DFT results

Q: What does LAK on r2SCAN geometries give for an O atom (bonded to 1 In, 2 Ga and 1 Zn; 2.63 Å from the defect) at interstitial H (charge -1; as H on metal; nearest metals Zn at 1.8 Å, In at 2.0 Å, Ga at 2.8 Å, Ga at 3.1 Å and In at 3.2 Å) in amorphous InGaZnO4 (remark: such values missed their lab check; a learned potential made the glass; usually not the lowest form at this charge; the sign means little, as η is near 1)?
A: The ¹⁷O quadrupole coupling constant (C_Q) is -2.98 MHz.